First-principles data

Calculations on TaW7 [#123] (+2% biaxial strain in the (100) plane) with LDA yield a mean density of states in a window of roughly ±0.2 eV centred on EF of 0.389 states/eV per atom, a strain energy Es of 20.14 meV/atom and an average in-plane normal stress (+ tensile, − compressive) of 9.988 GPa.